Simulation summary

trigonal Ge3Si2C (P3m1, No. 156), +0.5% equibiaxial strain in (10-10)
functional: SCAN
average DOS within approximately ±0.2 eV of the Fermi level: 0.068 states/eV per atom

monoclinic TiAl5 (Cm, No. 8)
functional: DFT (r2SCAN)
average DOS within approximately ±0.2 eV of the Fermi level: 0.474 states/eV per atom
direction-averaged Drude plasma frequency: 5.517 eV
direction-averaged ρλ: 11.49 10⁻¹⁶ Ω m²

rhombohedral GeSbS3 (R3m, No. 160)
functional: HSE03+SOC
average DOS within approximately ±0.2 eV of the Fermi level: 0.620 states/eV per atom

In2As (P63/mmc)
functional: DFT (LDA)
remark: doubtful
average DOS within approximately ±0.2 eV of the Fermi level: 0.361 states/eV per atom

monoclinic Pt2CuAl5 (Pm, No. 6), constrained to the Ni2CuAl5 lattice
functional: DFT-PBEsol
average DOS within approximately ±0.2 eV of the Fermi level: 0.285 states/eV per atom

TaNbCSn (P-3m1)
functional: DFT-PBEsol
average DOS within approximately ±0.2 eV of the Fermi level: 0.412 states/eV per atom
Hill shear modulus: 91.30 GPa
aggregate Young's modulus Y (VRH): 235.0 GPa
stiffness matrix element C11: 286.3 GPa
stiffness matrix element C12: 109.3 GPa
stiffness matrix element C13: 145.1 GPa

tetragonal MgV2Rh3 (P4/mmm, No. 123)
functional: hybrid DFT (HSE06)
average DOS within approximately ±0.2 eV of the Fermi level: 0.690 states/eV per atom
Hill shear modulus: 56.37 GPa
aggregate Young's modulus Y (VRH): 151.6 GPa
stiffness matrix element C11: 222.5 GPa
stiffness matrix element C12: 160.2 GPa
stiffness matrix element C13: 117.2 GPa

Mg2Pd2Al (Immm), +1.5% uniaxial strain along [001]
functional: DFT (LDA)
average DOS within approximately ±0.2 eV of the Fermi level: 0.380 states/eV per atom
E(ε) − E(0): 0.946 meV per atom
uniaxial stress (+ tensile, − compressive): 1.311 GPa

tetragonal BaPdInZn2 (I4mm, No. 107), constrained to the BaPdInSn2 lattice
functional: rev-vdW-DF2
average DOS within approximately ±0.2 eV of the Fermi level: 0.755 states/eV per atom

orthorhombic FeMn3B2 (Fmm2, No. 42), +2% equibiaxial strain in (001)
functional: DFT-PBEsol
average DOS within approximately ±0.2 eV of the Fermi level: 1.117 states/eV per atom
E(ε) − E(0): 8.663 meV per atom
half-trace of the in-plane stress tensor (compression negative): 8.290 GPa

rhombohedral Au2GaSb (R-3m, No. 166)
functional: DFT (r2SCAN)
average DOS within approximately ±0.2 eV of the Fermi level: 0.429 states/eV per atom
Fermi-surface average of v_F: 11.44 10⁵ m/s
direction-averaged Drude plasma frequency: 9.024 eV
unscreened plasma energy in the basal plane: 8.609 eV
ħω_p,c: 9.801 eV
direction-averaged ρλ: 7.850 10⁻¹⁶ Ω m²

orthorhombic BaMg2Zn2 (Cmmm, No. 65)
functional: DFT-PBEsol
remark: doubtful
average DOS within approximately ±0.2 eV of the Fermi level: 0.589 states/eV per atom

SnSi7 (P3m1), +2.4% biaxial strain in the (0001) plane
functional: DFT (LDA)
average DOS within approximately ±0.2 eV of the Fermi level: 0.098 states/eV per atom
E(ε) − E(0): 14.11 meV per atom
half-trace of the in-plane stress tensor (compression negative): 4.284 GPa

ScSnTe (P4/nmm), +1% biaxial strain in the (001) plane
functional: DFT (r2SCAN)
average DOS within approximately ±0.2 eV of the Fermi level: 0.479 states/eV per atom
E(ε) − E(0): 2.540 meV per atom
half-trace of the in-plane stress tensor (compression negative): 1.479 GPa

trigonal VSnS2Se2 (P-3m1, No. 164)
functional: BEEF-vdW
average DOS within approximately ±0.2 eV of the Fermi level: 0.292 states/eV per atom
spin polarization near the Fermi level: 86.78 %
highest spin moment of any atom: 1.271 Bohr magnetons

trigonal Mn5Ge (P-3m1, No. 164)
functional: revTPSS
average DOS within approximately ±0.2 eV of the Fermi level: 0.935 states/eV per atom
spin polarization near the Fermi level: -32.78 %
highest spin moment of any atom: 3.406 Bohr magnetons

Pt2Cd (P-3m1), on the lattice of Pt2Ag
functional: DFT (LDA)
average DOS within approximately ±0.2 eV of the Fermi level: 0.487 states/eV per atom
Fermi-surface average of v_F: 6.928 10⁵ m/s

Mo2InC (R3m)
functional: hybrid DFT (HSE06)
average DOS within approximately ±0.2 eV of the Fermi level: 0.393 states/eV per atom
Fermi-surface average of v_F: 5.936 10⁵ m/s

rhombohedral ZnGeAs2 (R3m, No. 160), constrained to the ZnSnAs2 lattice
functional: vdW-DF-cx
average DOS within approximately ±0.2 eV of the Fermi level: 0.190 states/eV per atom
Fermi-surface average of v_F: 4.021 10⁵ m/s

tetragonal Fe4Cu5 (I4/mmm, No. 139)
functional: hybrid DFT (HSE06)
remark: doubtful: it relaxed to a cell whose proportions differ from the given one's by over 8%
average DOS within approximately ±0.2 eV of the Fermi level: 0.378 states/eV per atom
spin polarization near the Fermi level: -38.40 %
highest spin moment of any atom: 3.231 Bohr magnetons

rhombohedral Na3HgF6 (R3, No. 146), at 8 GPa
functional: HSE12s
remark: doubtful: the average over energy may be far from the value at the Fermi level itself, and can even change the other way
average DOS within approximately ±0.2 eV of the Fermi level: 0.936 states/eV per atom

trigonal Ga2AlPSb2 (P3m1, No. 156), ε_[1-100] = +1.5%, uniaxial
functional: DFT-PBEsol
average DOS within approximately ±0.2 eV of the Fermi level: 0.046 states/eV per atom
E(ε) − E(0): 1.458 meV per atom
uniaxial stress (+ tensile, − compressive): 1.226 GPa

SrRuCuSi2 (I-4m2)
functional: hybrid DFT (HSE06)
average DOS within approximately ±0.2 eV of the Fermi level: 0.487 states/eV per atom

orthorhombic CaYAu2Ga4 (Amm2, No. 38)
functional: HISS
average DOS within approximately ±0.2 eV of the Fermi level: 0.174 states/eV per atom

trigonal ZrSnTe4 (P3m1, No. 156)
functional: HSE06+D3(BJ)
average DOS within approximately ±0.2 eV of the Fermi level: 0.209 states/eV per atom
Hill shear modulus: 19.07 GPa
aggregate Young's modulus Y (VRH): 48.51 GPa
stiffness matrix element C11: 81.56 GPa
stiffness matrix element C12: 26.53 GPa
stiffness matrix element C13: 16.32 GPa

Rh2InSn (P4/mmm)
functional: DFT (LDA)
average DOS within approximately ±0.2 eV of the Fermi level: 0.490 states/eV per atom

CuNiSn4 (P4/mmm)
functional: AM05
average DOS within approximately ±0.2 eV of the Fermi level: 0.357 states/eV per atom

tetragonal Ca2IrCdC (P4/mmm, No. 123)
functional: DFT (LDA)
average DOS within approximately ±0.2 eV of the Fermi level: 0.444 states/eV per atom

trigonal BaSrCu2Ga2 (P-3m1, No. 164), constrained to the BaSrPd2Ga2 lattice
functional: DFT-PBEsol
average DOS within approximately ±0.2 eV of the Fermi level: 0.878 states/eV per atom
direction-averaged Drude plasma frequency: 4.621 eV
unscreened plasma energy in the basal plane: 5.158 eV
direction-averaged ρλ: 13.14 10⁻¹⁶ Ω m²
in-plane ρ_0 × λ (⊥ c): 10.85 10⁻¹⁶ Ω m²
c-axis resistivity–mean free path product: 22.77 10⁻¹⁶ Ω m²

tetragonal Pt4ZnGe2 (P4/mmm, No. 123)
functional: HSE03+SOC
average DOS within approximately ±0.2 eV of the Fermi level: 0.276 states/eV per atom

trigonal Ti3Se2Te4 (P-3m1, No. 164)
functional: r2SCAN+D3(BJ)
average DOS within approximately ±0.2 eV of the Fermi level: 0.406 states/eV per atom
Hill shear modulus: 22.89 GPa
aggregate Young's modulus Y (VRH): 55.95 GPa
stiffness matrix element C11: 94.98 GPa
stiffness matrix element C12: 22.16 GPa
stiffness matrix element C13: 15.34 GPa

Y2RuSi (P4/mmm), on the lattice of Y2RuAl
functional: revTPSS
average DOS within approximately ±0.2 eV of the Fermi level: 0.477 states/eV per atom
Fermi-surface average of v_F: 5.495 10⁵ m/s